gaseous Zn(OiPr), name: isopropoxozinc
functional: binary-encounter-Bethe (BEB) theory on G0W0 levels//ωB97X-D3(BJ)
remark: this method missed its lab check
peak electron-impact total ionization cross section (TICS): 13.7 Å²